Computed values

Ca2RuZn6 in P-3m1 by SG4 => near-Fermi-level density of states (DOS, window half-width ≈ 0.2 eV) 0.416 states/eV per atom